DFT results

Task: estimate the harmonic transition-state theory on rev-vdW-DF2 result for the surface step RhCl(PF3)2* + B* → Rh(PF3)2* + BCl* on an Rh(211) slab carrying 11.2 preadsorbed B atoms per nm² (1.78 nm² cell) (remark: this method missed its lab check on clean surfaces' barriers; the surface itself rearranges; a bond is so stretched that an adsorbate may be little more than its pieces; it may split as it lands; may be too fast, as any rise to the separated fragments isn't counted).
Answer: base-10 logarithm of the per-site forward rate constant in s⁻¹ at 200 °C and unit coverages 4.0, base-10 logarithm of the per-site forward rate constant in s⁻¹ at 300 °C and unit coverages 5.6 and base-10 logarithm of the per-site forward rate constant in s⁻¹ at 400 °C and unit coverages 6.7

Task: estimate the harmonic transition-state theory on r²SCAN+rVV10//rev-vdW-DF2 result for the surface reaction of acac ligands with adsorbed CH$_{3}$OH to adsorbed Hacac and CH$_{3}$O on Ir(100) (Hacac: acetylacetone (enol), acac: acetylacetonate) (remark: the same calculation in rev-vdW-DF2 missed its lab check on barriers; close to its periodic image, so may depend on the cell's size).
Answer: base-10 logarithm of the per-site forward rate constant in s⁻¹ at 200 °C and unit coverages 7.1, base-10 logarithm of the per-site forward rate constant in s⁻¹ at 300 °C and unit coverages 7.8, base-10 logarithm of the per-site forward rate constant in s⁻¹ at 400 °C and unit coverages 8.4 and log10 of the site-normalized backward rate constant in s⁻¹ at unit coverages, 300 °C 5.4

Q: What does harmonic transition-state theory on rev-vdW-DF2 give for the surface step chd* → cyclo[CH$_{2}$CHCHCHCHCH]* + H* on the Ru(0001) surface carrying 2.9 preadsorbed PF$_{3}$ per nm² (1.02 nm² cell, chd: 1,3-cyclohexadiene) (remark: this method missed its lab check on clean surfaces' barriers; may be too fast, as any rise to the separated fragments isn't counted)?
A: The log10 of the forward rate constant in s⁻¹ at 200 °C is 13.0, the log10 of the forward rate constant in s⁻¹ at 300 °C is 13.1 and the log10 of the forward rate constant in s⁻¹ at 400 °C is 13.1.

Q: What does harmonic transition-state theory on rev-vdW-DF2 give for the reaction MoO$_{2}$Br$_{2}$* → MoO$_{2}$Br* + Br* on Si-terminated tetragonal MoSi$_{2}$(112) precovered with 4.0 N(CH$_{3}$)$_{2}$ per nm² (1.24 nm² cell) (remark: this method missed its lab check on clean surfaces' barriers; the surface itself rearranges; the saddle has no imaginary mode on a rigid slab; may be too fast, as any rise to the separated fragments isn't counted)?
A: The log10 of the forward rate constant in s⁻¹ at 200 °C is 9.4, the log10 of the forward rate constant in s⁻¹ at 300 °C is 10.0 and the log10 of the forward rate constant in s⁻¹ at 400 °C is 10.4.

Q: What does harmonic transition-state theory on optB88-vdW//rev-vdW-DF2 give for the reaction Mo((CH3)3CN)2Cl2* → Mo((CH3)3CN)Cl2* + (CH3)3CN* on Mo(110) precovered with 3.4 C2H5 per nm² (1.75 nm² cell) (remark: the same calculation in rev-vdW-DF2 missed its lab check on clean surfaces' barriers; it may split as it lands; may be too fast, as any rise to the separated fragments isn't counted)?
A: The log10 of the forward rate constant in s⁻¹ at 200 °C is 3.6, the log10 of the forward rate constant in s⁻¹ at 300 °C is 5.0 and the log10 of the forward rate constant in s⁻¹ at 400 °C is 6.0.

Task: estimate the harmonic transition-state theory on RPBE//rev-vdW-DF2 result for the reaction Si3H8* → SiH3SiHSiH3* + H* on Si-terminated CoSi2(111) precovered with 2.7 Me-amd per nm² (1.49 nm² cell, Me-amd: N,N'-dimethylacetamidinate) (remark: the layer has a lower arrangement that the search missed; the surface itself rearranges; the layer rearranges into a higher form than its reference, and a lower one may exist; the reactant is unbound in this method, so this means little).
Answer: log10 of the forward rate constant in s⁻¹ at 200 °C 1.3, log10 of the forward rate constant in s⁻¹ at 300 °C 3.2 and log10 of the forward rate constant in s⁻¹ at 400 °C 4.3